Compound  Method  Nearest-neighbor Ag-Ag distance (shortest) [angstrom]
Σ13 CSL boundary in fcc Ag (symmetric tilt, (431) plane, [-111] axis)  DFT-r2SCAN  2.64